* Fe4N3 [I4/mmm], spins alternating (110) planes: PBEsol density of states within about 0.4 eV of the Fermi level 1.143 states/eV per atom, spin polarisation near the Fermi level -15.10 %, largest spin moment on one atom 2.004 μB, energy relative to the ferromagnetic start 32.09 meV per Fe atom
* Sn2PtSe5S [Cm]: HSEsol theoretical band gap 1.1 eV
* lead mercury telluride Pb3HgTe4 [C2/c], P1 ordering, 42% unlike pairs: GFN1-xTB (tight binding) bulk modulus 86 GPa
* In2ZrSe3 [P21/m], -2.4% biaxial strain in the (010) plane: r²SCAN+rVV10 lattice constant a 7.957 Å, lattice constant b 3.895 Å, lattice constant c 10.19 Å, density 5.919 g/cm³, mean distance to the nearest neighbour 2.767 Å, shortest distance from In to its first shell of neighbours 2.917 Å